complex of Cl_Se and an adjacent in-plane V_Se in a free-standing 2H-phase WSe2 monolayer by rev-vdW-DF2 (remark: a lower bound, as the guest's own compounds aren't counted; not checked against measurements) -> E^f(q = 0) at the W-rich limit, Cl chemical potential set by gaseous Cl2 1.79 eV, E^f(q = 0) at the Se-rich limit, Cl chemical potential set by gaseous Cl2 3.27 eV
Pb_Sn in free-standing monolayer 1T-SnS2 by HSE (remark: not checked against measurements) -> formation energy when neutral (from fcc Pb and α-Sn) 1.47 eV
Te-site N2 substitutional in a freestanding trigonal-prismatic (2H) MoTe2 monolayer by HSE (remark: not checked against measurements) -> E_f(q = 0), N2 gas and solid Te references 3.04 eV
Cd substituting for Ga in free-standing monolayer GaSe by HSE (remark: not checked against measurements) -> formation energy when neutral (from hcp Cd and solid Ga) 1.28 eV
an adatom of Ti on free-standing monolayer GaS by rev-vdW-DF2 (remark: not checked against measurements) -> q = 0 formation energy w.r.t. hcp Ti 1.93 eV
S-site NH2 substitutional in a freestanding trigonal-prismatic (2H) WS2 monolayer by HSE (remark: not checked against measurements) -> formation energy when neutral (from N2 gas, H2 gas and α-S) 1.76 eV
O on B's site beside Cl on N's site in free-standing monolayer h-BN by HSE (remark: the same atoms are lower as another defect; depends on the cell's size; not checked against measurements) -> formation energy when neutral (from O2 gas, Cl2 gas, α-B and N2 gas) 7.48 eV
a vacancy of Se beside a vacancy of Se in the same plane in free-standing monolayer 1T-ZrSe2 by HSE (remark: depends on the cell's size; not checked against measurements) -> ΔHf (neutral, Δμ_Se = 0, bulk Se reference) 6.00 eV, defect formation energy in the neutral charge state, Zr-rich limit 1.30 eV, defect formation energy in the neutral charge state, Se-rich limit 6.00 eV
Sb-for-S substitution in a freestanding 2H-phase MoS2 monolayer by HSE (remark: a lower bound, as the guest's own compounds aren't counted; not checked against measurements) -> formation enthalpy of the neutral defect in the Mo-rich limit, with the Sb chemical potential set by solid Sb 1.05 eV, formation enthalpy of the neutral defect in the S-rich limit, with the Sb chemical potential set by solid Sb 2.51 eV
F_Se in free-standing monolayer 1T-SnSe2 by rev-vdW-DF2 (remark: depends on the cell's size; not checked against measurements) -> E_f(q = 0), F2 gas and solid Se references -2.66 eV
Li adatom on free-standing monolayer 2H-MoSe2 by r2SCAN+rVV10 (remark: depends on the cell's size; not checked against measurements) -> formation energy for charge state q = 0, with μ_Li from body-centered cubic Li -0.06 eV
SH on P's site in free-standing monolayer phosphorene by rev-vdW-DF2 (remark: not checked against measurements) -> formation energy when neutral (from α-S, H2 gas and black P) 0.29 eV, formation energy when neutral (with P from the monolayer itself and the rest from the elements) 0.40 eV
Au_Pd in free-standing monolayer penta-PdS2 by rev-vdW-DF2 (remark: not checked against measurements) -> formation energy when neutral (from fcc Au and fcc Pd) 1.37 eV
substitutional O2 on the S site in freestanding single-layer 1T-ZrS2 by r2SCAN+rVV10 (remark: the same atoms are lower as another defect; not checked against measurements) -> E_form (neutral) relative to the isolated O2 molecule and α-S -3.79 eV
intra-sublayer S divacancy in free-standing 1T-phase monolayer HfS2 by HSE (remark: depends on the cell's size; not checked against measurements) -> E_f (q = 0) vs. α-S 8.27 eV, defect formation energy in the neutral charge state, Hf-rich limit 2.95 eV, defect formation energy in the neutral charge state, S-rich limit 8.27 eV
Cr on Pt's site in free-standing monolayer 1T-PtSe2 by HSE (remark: a hybrid suits the metal reservoir poorly; a lower bound, as the guest's own compounds aren't counted; not checked against measurements) -> formation energy of the neutral defect under Pt-rich conditions, with μ_Cr referenced to bcc Cr 0.14 eV, formation energy of the neutral defect under Se-rich conditions, with μ_Cr referenced to bcc Cr -1.41 eV
a vacancy of Sn in free-standing monolayer SnS (puckered) by rev-vdW-DF2 (remark: not checked against measurements) -> E_f (q = 0) vs. α-Sn 1.78 eV, defect formation energy in the neutral charge state, Sn-rich limit 1.78 eV, defect formation energy in the neutral charge state, S-rich limit 0.95 eV
freestanding InSe monolayer with one Se atom replaced by OH by HSE (remark: a lower bound, as the guest's own compounds aren't counted; not checked against measurements) -> formation energy for q = 0, In-rich, with μ_O set by O2 gas and μ_H by H2 gas -1.62 eV, formation energy for q = 0, Se-rich, with μ_O set by O2 gas and μ_H by H2 gas -0.33 eV
N substituting for O in free-standing monolayer BiOCl by HSE (remark: not checked against measurements) -> formation energy when neutral (from N2 gas and O2 gas) 5.04 eV